SOGGA run on Hf2ZrTaSi2 in Fmm2, (110)-oriented surface, 8.9 Å slab (remark: doubtful: it includes the strain energy of another functional's geometry) finished: surface energy σ = 2.64 J/m^2
optB88-vdW run on WMo3Se6Te2 in Pmm2, Sb substituting for Te, 1 in 4 (remark: doubtful: it includes the strain energy of another functional's geometry) finished: substitution energy E_sub = 1.22 eV